bare W(110), tetrakis(ethylmethylamido)hafnium adsorbed on a full inhibitor layer of acetylacetone (enol) (bound by Hacac → C5H7O2* + ½ H2; 2.7 per nm²), 1.48 nm² cell, gas at 10 Pa by transition-state theory on r2SCAN+rVV10 (remark: not checked against measurements; with estimated vibrations) => log10 of the equilibrium fractional coverage by the intact molecule, ignoring reactions (250 °C) -8.8
OH-terminated amorphous SiO2 (4.1 OH nm⁻²), reaction O-H* + MoCl5 → O-MoCl4* + HCl at a full inhibitor layer of butanoic acid (bound by nPrCOOH + OH* → C4H7O2* + H2O; 3.4 per nm²), less one molecule per cell,, A = 1.45 nm² per cell by rev-vdW-DF2//r2SCAN+rVV10 (remark: not checked against measurements; an unconfirmed saddle; one patch of a glass that a learned potential made; the slab has a lower form) => transition-state energy (relative to the separated reactants) -0.08 eV, activation barrier (from the adsorbed state) 0.95 eV, shift of the transition-state energy by the inhibitor (inhibited less uninhibited surface, each at its best site) 0.23 eV